{"formula": "amorphous InGaZnO4 (a-InGaZnO4)", "case": "O atom (neighbours Zn at 1.85 Å (which has 3 O), Zn at 1.97 Å (5 O), In at 2.09 Å (5 O); 2.97 Å from the defect) at an O vacancy (charge +2; the missing O was bonded to 2 In, 1 Ga and 1 Zn; nearest metals Zn at 2.5 Å, In at 2.5 Å, Ga at 2.7 Å, In at 2.8 Å and Zn at 3.1 Å)", "xc": "HSE06 on r2SCAN geometries", "remark": "such values missed their lab check; a learned potential made the glass", "quadrupole coupling C_Q of ¹⁷O [MHz]": 4.09, "field-gradient asymmetry η": 0.89}